ScNiGe (Pnma, #62) by r²SCAN → avg. imaginary dielectric constant from band-to-band transitions (800–2500 nm) 21.2, ⟨σ_abs⟩/V over the 700–1350 nm band for a small sphere in H₂O 6.9 μm² per μm³, ⟨σ_abs⟩/V over the 400–700 nm band for a small sphere in H₂O 14.8 μm² per μm³
Sc8InS4 (I4/m, #87) by r²SCAN → avg. imaginary dielectric constant from band-to-band transitions (800–2500 nm) 34.9, ⟨σ_abs⟩/V over the 700–1350 nm band for a small sphere in H₂O 8.0 μm² per μm³, ⟨σ_abs⟩/V over the 400–700 nm band for a small sphere in H₂O 21.3 μm² per μm³